First-principles data

We ran HSE06 on CdGa2GeAs4 (P2221, No. 17) and found that its theoretical VBM–CBM gap is 0.49 eV.
When Li2ThAs2 (P-3m1) is calculated with TASK, the theoretical VBM–CBM gap is 1.97 eV.
When In4Se2S (Pnnm, No. 58) is calculated with HSE06, the theoretical VBM–CBM gap is 0.63 eV.
We ran HSE06 on Ca2(O2)Cl2 (C2/m, No. 12) and found that its theoretical VBM–CBM gap is 5.03 eV.